Relaxed structures from a DFT study of the step SiH3CH3(g) → SiH3* + CH3* (at the two atoms of one dimer (bare Si and bare Si)) on otherwise H-covered Si(001)-2×1

They can include metastable forms, forms that only their symmetry keeps from distorting, and reference structures, such as a clean host or a free molecule. Many lattices were held, and may come from another functional. Learned potentials proposed many of the starting structures, and made any amorphous part.

A slab (1 C, 52 H and 113 Si atoms), relaxed in r2SCAN+rVV10 with the first 64 atoms held:
166
Lattice="15.3748 0 0 0 15.3748 0 0 0 22" pbc="T T F"
H 1.922 0.789 4.75
H 5.766 0.789 4.75
H 9.609 0.789 4.75
H 13.453 0.789 4.75
H 1.922 3.055 4.75
H 5.766 3.055 4.75
H 9.609 3.055 4.75
H 13.453 3.055 4.75
H 1.922 4.633 4.75
H 5.766 4.633 4.75
H 9.609 4.633 4.75
H 13.453 4.633 4.75
H 1.922 6.899 4.75
H 5.766 6.899 4.75
H 9.609 6.899 4.75
H 13.453 6.899 4.75
H 1.922 8.476 4.75
H 5.766 8.476 4.75
H 9.609 8.476 4.75
H 13.453 8.476 4.75
H 1.922 10.742 4.75
H 5.766 10.742 4.75
H 9.609 10.742 4.75
H 13.453 10.742 4.75
H 1.922 12.32 4.75
H 5.766 12.32 4.75
H 9.609 12.32 4.75
H 13.453 12.32 4.75
H 1.922 14.586 4.75
H 5.766 14.586 4.75
H 9.609 14.586 4.75
H 13.453 14.586 4.75
Si 1.922 1.922 5.718
Si 5.766 1.922 5.718
Si 9.609 1.922 5.718
Si 13.453 1.922 5.718
Si 1.922 5.766 5.718
Si 5.766 5.766 5.718
Si 9.609 5.766 5.718
Si 13.453 5.766 5.718
Si 1.922 9.609 5.718
Si 5.766 9.609 5.718
Si 9.609 9.609 5.718
Si 13.453 9.609 5.718
Si 1.922 13.453 5.718
Si 5.766 13.453 5.718
Si 9.609 13.453 5.718
Si 13.453 13.453 5.718
Si 0 1.922 7.077
Si 3.844 1.922 7.077
Si 7.687 1.922 7.077
Si 11.531 1.922 7.077
Si 0 5.766 7.077
Si 3.844 5.766 7.077
Si 7.687 5.766 7.077
Si 11.531 5.766 7.077
Si 0 9.609 7.077
Si 3.844 9.609 7.077
Si 7.687 9.609 7.077
Si 11.531 9.609 7.077
Si 0 13.453 7.077
Si 3.844 13.453 7.077
Si 7.687 13.453 7.077
Si 11.531 13.453 7.077
Si 3.877 0 8.434
Si 7.654 0 8.433
Si 11.563 0 8.434
Si 15.342 0 8.433
Si 3.876 3.844 8.433
Si 7.654 3.843 8.432
Si 11.563 3.844 8.434
Si 15.341 3.844 8.434
Si 3.877 7.687 8.433
Si 7.655 7.687 8.433
Si 11.565 7.687 8.433
Si 15.342 7.687 8.434
Si 3.876 11.531 8.433
Si 7.654 11.532 8.432
Si 11.563 11.531 8.434
Si 15.341 11.531 8.434
Si 1.922 0 9.707
Si 9.608 0 9.707
Si 1.921 3.844 9.707
Si 9.608 3.844 9.705
Si 1.923 7.687 9.707
Si 9.611 7.687 9.704
Si 1.921 11.531 9.707
Si 9.608 11.531 9.705
Si 5.766 0 9.875
Si 13.453 0 9.875
Si 5.765 3.843 9.873
Si 13.452 3.845 9.876
Si 5.766 7.687 9.874
Si 13.454 7.687 9.875
Si 5.765 11.531 9.873
Si 13.452 11.53 9.876
Si 1.922 1.922 11.021
Si 9.608 1.923 11.02
Si 1.922 5.766 11.021
Si 9.61 5.766 11.018
Si 1.922 9.609 11.021
Si 9.61 9.608 11.018
Si 1.922 13.453 11.021
Si 9.608 13.452 11.02
Si 5.766 1.922 11.275
Si 13.453 1.922 11.276
Si 5.77 5.764 11.273
Si 13.453 5.768 11.279
Si 5.77 9.61 11.273
Si 13.453 9.607 11.279
Si 5.766 13.452 11.275
Si 13.453 13.452 11.276
Si 0.11 1.922 12.514
Si 3.734 1.922 12.513
Si 7.797 1.924 12.515
Si 11.42 1.923 12.513
Si 0.111 5.767 12.516
Si 3.738 5.764 12.51
Si 7.802 5.778 12.51
Si 11.418 5.77 12.513
Si 0.111 9.608 12.516
Si 3.738 9.611 12.51
Si 7.802 9.597 12.51
Si 11.418 9.605 12.512
Si 0.11 13.452 12.514
Si 3.734 13.453 12.513
Si 7.797 13.451 12.515
Si 11.42 13.452 12.513
Si 0.718 0 13.731
Si 3.126 0 13.731
Si 8.405 0 13.731
Si 10.813 0 13.73
Si 0.719 3.844 13.732
Si 3.127 3.844 13.73
Si 10.813 3.846 13.73
Si 8.405 3.85 13.726
Si 0.727 7.687 13.733
Si 3.133 7.687 13.726
Si 10.795 7.688 13.736
Si 0.719 11.531 13.732
Si 3.127 11.531 13.73
Si 8.405 11.524 13.726
Si 10.813 11.529 13.73
Si 8.377 7.687 13.772
H 0.185 0 15.125
H 3.66 0 15.125
H 7.872 0 15.125
H 11.347 0 15.124
H 0.187 3.843 15.127
H 3.663 3.845 15.124
H 7.872 3.85 15.122
H 11.347 3.84 15.124
H 0.208 7.687 15.132
H 3.67 7.688 15.12
H 0.186 11.531 15.127
H 3.663 11.53 15.124
H 7.873 11.524 15.122
H 11.347 11.535 15.124
C 7.656 7.686 15.526
H 7.026 6.807 15.682
H 7.044 8.577 15.69
Si 11.596 7.692 15.927
H 13.081 7.701 15.957
H 8.441 7.674 16.285
H 11.098 8.893 16.649
H 11.112 6.486 16.65

A slab (1 C, 52 H and 113 Si atoms), relaxed in rev-vdW-DF2 with the first 64 atoms held:
166
Lattice="15.3748 0 0 0 15.3748 0 0 0 22" pbc="T T F"
H 1.922 0.789 4.75
H 5.766 0.789 4.75
H 9.609 0.789 4.75
H 13.453 0.789 4.75
H 1.922 3.055 4.75
H 5.766 3.055 4.75
H 9.609 3.055 4.75
H 13.453 3.055 4.75
H 1.922 4.633 4.75
H 5.766 4.633 4.75
H 9.609 4.633 4.75
H 13.453 4.633 4.75
H 1.922 6.899 4.75
H 5.766 6.899 4.75
H 9.609 6.899 4.75
H 13.453 6.899 4.75
H 1.922 8.476 4.75
H 5.766 8.476 4.75
H 9.609 8.476 4.75
H 13.453 8.476 4.75
H 1.922 10.742 4.75
H 5.766 10.742 4.75
H 9.609 10.742 4.75
H 13.453 10.742 4.75
H 1.922 12.32 4.75
H 5.766 12.32 4.75
H 9.609 12.32 4.75
H 13.453 12.32 4.75
H 1.922 14.586 4.75
H 5.766 14.586 4.75
H 9.609 14.586 4.75
H 13.453 14.586 4.75
Si 1.922 1.922 5.718
Si 5.766 1.922 5.718
Si 9.609 1.922 5.718
Si 13.453 1.922 5.718
Si 1.922 5.766 5.718
Si 5.766 5.766 5.718
Si 9.609 5.766 5.718
Si 13.453 5.766 5.718
Si 1.922 9.609 5.718
Si 5.766 9.609 5.718
Si 9.609 9.609 5.718
Si 13.453 9.609 5.718
Si 1.922 13.453 5.718
Si 5.766 13.453 5.718
Si 9.609 13.453 5.718
Si 13.453 13.453 5.718
Si 0 1.922 7.077
Si 3.844 1.922 7.077
Si 7.687 1.922 7.077
Si 11.531 1.922 7.077
Si 0 5.766 7.077
Si 3.844 5.766 7.077
Si 7.687 5.766 7.077
Si 11.531 5.766 7.077
Si 0 9.609 7.077
Si 3.844 9.609 7.077
Si 7.687 9.609 7.077
Si 11.531 9.609 7.077
Si 0 13.453 7.077
Si 3.844 13.453 7.077
Si 7.687 13.453 7.077
Si 11.531 13.453 7.077
Si 3.877 0 8.445
Si 7.655 0 8.444
Si 11.563 0 8.445
Si 15.341 0 8.445
Si 3.876 3.843 8.444
Si 7.654 3.843 8.443
Si 11.564 3.844 8.445
Si 15.341 3.844 8.445
Si 3.877 7.687 8.444
Si 7.655 7.687 8.444
Si 11.566 7.687 8.443
Si 15.343 7.687 8.445
Si 3.876 11.531 8.444
Si 7.654 11.532 8.443
Si 11.564 11.531 8.445
Si 15.341 11.531 8.445
Si 1.922 0 9.728
Si 9.608 0 9.729
Si 1.921 3.844 9.728
Si 9.608 3.843 9.726
Si 1.923 7.687 9.728
Si 9.612 7.687 9.725
Si 1.921 11.531 9.728
Si 9.608 11.532 9.726
Si 5.766 0 9.893
Si 13.452 0 9.894
Si 5.765 3.843 9.891
Si 13.452 3.846 9.896
Si 5.766 7.687 9.892
Si 13.454 7.687 9.894
Si 5.765 11.532 9.891
Si 13.452 11.529 9.896
Si 9.611 5.765 11.048
Si 9.611 9.609 11.048
Si 1.922 1.922 11.053
Si 9.608 1.923 11.053
Si 1.922 5.766 11.054
Si 1.922 9.609 11.054
Si 1.922 13.452 11.053
Si 9.608 13.452 11.053
Si 5.766 1.922 11.301
Si 13.452 1.923 11.304
Si 5.769 5.764 11.298
Si 13.453 5.768 11.307
Si 5.769 9.611 11.298
Si 13.453 9.607 11.307
Si 5.766 13.452 11.301
Si 13.452 13.452 11.304
Si 7.799 5.777 12.547
Si 7.799 9.597 12.547
Si 0.107 1.922 12.555
Si 3.738 1.922 12.553
Si 7.794 1.924 12.555
Si 11.423 1.923 12.554
Si 0.109 5.767 12.558
Si 3.742 5.764 12.55
Si 11.42 5.77 12.552
Si 0.109 9.608 12.558
Si 3.742 9.611 12.55
Si 11.42 9.605 12.552
Si 0.107 13.452 12.555
Si 3.738 13.453 12.553
Si 7.794 13.451 12.555
Si 11.423 13.452 12.554
Si 0.714 0 13.785
Si 3.131 0 13.783
Si 8.4 0 13.784
Si 10.817 0 13.784
Si 0.715 3.844 13.786
Si 3.132 3.844 13.783
Si 10.817 3.847 13.783
Si 8.4 3.852 13.779
Si 0.725 7.687 13.787
Si 3.141 7.687 13.779
Si 8.37 7.687 13.818
Si 10.795 7.688 13.786
Si 0.715 11.531 13.786
Si 3.132 11.531 13.783
Si 8.4 11.523 13.779
Si 10.817 11.528 13.783
H 0.169 0 15.188
H 3.678 0 15.186
H 7.855 0 15.188
H 11.363 0 15.187
H 0.17 3.843 15.19
H 3.68 3.845 15.186
H 11.361 3.843 15.188
H 7.855 3.853 15.184
H 0.194 7.687 15.195
H 3.691 7.688 15.182
H 0.17 11.53 15.19
H 3.68 11.53 15.186
H 7.855 11.522 15.184
H 11.361 11.533 15.188
C 7.632 7.686 15.578
H 6.986 6.805 15.724
H 7.024 8.591 15.742
Si 11.623 7.691 15.981
H 13.12 7.699 15.988
H 8.419 7.661 16.348
H 11.144 6.475 16.713
H 11.132 8.903 16.712

A slab (1 C, 52 H and 113 Si atoms), relaxed in PBEsol with the first 64 atoms held:
166
Lattice="15.3748 0 0 0 15.3748 0 0 0 22" pbc="T T F"
H 1.922 0.789 4.75
H 5.766 0.789 4.75
H 9.609 0.789 4.75
H 13.453 0.789 4.75
H 1.922 3.055 4.75
H 5.766 3.055 4.75
H 9.609 3.055 4.75
H 13.453 3.055 4.75
H 1.922 4.633 4.75
H 5.766 4.633 4.75
H 9.609 4.633 4.75
H 13.453 4.633 4.75
H 1.922 6.899 4.75
H 5.766 6.899 4.75
H 9.609 6.899 4.75
H 13.453 6.899 4.75
H 1.922 8.476 4.75
H 5.766 8.476 4.75
H 9.609 8.476 4.75
H 13.453 8.476 4.75
H 1.922 10.742 4.75
H 5.766 10.742 4.75
H 9.609 10.742 4.75
H 13.453 10.742 4.75
H 1.922 12.32 4.75
H 5.766 12.32 4.75
H 9.609 12.32 4.75
H 13.453 12.32 4.75
H 1.922 14.586 4.75
H 5.766 14.586 4.75
H 9.609 14.586 4.75
H 13.453 14.586 4.75
Si 1.922 1.922 5.718
Si 5.766 1.922 5.718
Si 9.609 1.922 5.718
Si 13.453 1.922 5.718
Si 1.922 5.766 5.718
Si 5.766 5.766 5.718
Si 9.609 5.766 5.718
Si 13.453 5.766 5.718
Si 1.922 9.609 5.718
Si 5.766 9.609 5.718
Si 9.609 9.609 5.718
Si 13.453 9.609 5.718
Si 1.922 13.453 5.718
Si 5.766 13.453 5.718
Si 9.609 13.453 5.718
Si 13.453 13.453 5.718
Si 0 1.922 7.077
Si 3.844 1.922 7.077
Si 7.687 1.922 7.077
Si 11.531 1.922 7.077
Si 0 5.766 7.077
Si 3.844 5.766 7.077
Si 7.687 5.766 7.077
Si 11.531 5.766 7.077
Si 0 9.609 7.077
Si 3.844 9.609 7.077
Si 7.687 9.609 7.077
Si 11.531 9.609 7.077
Si 0 13.453 7.077
Si 3.844 13.453 7.077
Si 7.687 13.453 7.077
Si 11.531 13.453 7.077
Si 3.878 0 8.433
Si 7.652 0 8.433
Si 11.565 0 8.433
Si 15.34 0 8.433
Si 3.878 3.844 8.433
Si 7.652 3.843 8.432
Si 11.565 3.844 8.433
Si 15.339 3.844 8.434
Si 3.879 7.687 8.433
Si 7.653 7.687 8.433
Si 11.567 7.687 8.432
Si 15.34 7.687 8.433
Si 3.878 11.531 8.433
Si 7.652 11.531 8.432
Si 11.565 11.531 8.433
Si 15.339 11.531 8.433
Si 1.922 0 9.705
Si 9.609 0 9.705
Si 1.921 3.844 9.705
Si 9.608 3.844 9.705
Si 1.922 7.687 9.704
Si 9.611 7.687 9.702
Si 1.921 11.531 9.705
Si 9.608 11.53 9.704
Si 5.766 0 9.875
Si 13.453 0 9.875
Si 5.765 3.844 9.874
Si 13.452 3.845 9.876
Si 5.766 7.687 9.875
Si 13.453 7.687 9.875
Si 5.765 11.531 9.874
Si 13.452 11.53 9.876
Si 1.922 1.922 11.021
Si 9.608 1.922 11.02
Si 1.922 5.766 11.021
Si 9.61 5.768 11.018
Si 1.922 9.609 11.021
Si 9.61 9.607 11.018
Si 1.922 13.453 11.021
Si 9.608 13.452 11.02
Si 5.766 1.922 11.273
Si 13.452 1.922 11.274
Si 5.77 5.765 11.273
Si 13.452 5.768 11.277
Si 5.77 9.61 11.273
Si 13.452 9.607 11.277
Si 5.766 13.453 11.273
Si 13.452 13.453 11.274
Si 0.108 1.922 12.511
Si 3.735 1.922 12.51
Si 7.795 1.923 12.511
Si 11.422 1.923 12.511
Si 0.109 5.766 12.512
Si 3.738 5.765 12.508
Si 7.802 5.781 12.51
Si 11.419 5.771 12.511
Si 0.109 9.608 12.512
Si 3.738 9.61 12.508
Si 7.802 9.593 12.51
Si 11.419 9.604 12.511
Si 0.108 13.453 12.511
Si 3.735 13.453 12.51
Si 7.795 13.451 12.511
Si 11.421 13.452 12.511
Si 0.722 0 13.725
Si 3.122 0 13.724
Si 8.408 0 13.724
Si 10.808 0 13.724
Si 0.723 3.844 13.725
Si 3.122 3.844 13.723
Si 10.808 3.846 13.723
Si 8.408 3.85 13.717
Si 0.725 7.687 13.725
Si 3.125 7.687 13.72
Si 10.791 7.688 13.732
Si 0.723 11.531 13.724
Si 3.122 11.531 13.723
Si 8.408 11.524 13.717
Si 10.808 11.528 13.723
Si 8.38 7.687 13.776
H 0.189 -0.001 15.134
H 3.656 0 15.133
H 7.876 -0.001 15.133
H 11.342 0 15.133
H 0.191 3.843 15.134
H 3.657 3.845 15.132
H 7.876 3.847 15.127
H 11.338 3.843 15.133
H 0.197 7.687 15.136
H 3.661 7.688 15.129
H 0.191 11.53 15.134
H 3.656 11.53 15.132
H 7.876 11.526 15.128
H 11.338 11.532 15.133
C 7.672 7.686 15.537
H 7.036 6.8 15.696
H 7.061 8.588 15.707
Si 11.601 7.692 15.925
H 13.101 7.699 15.947
H 8.475 7.67 16.292
H 11.117 6.475 16.658
H 11.105 8.904 16.657
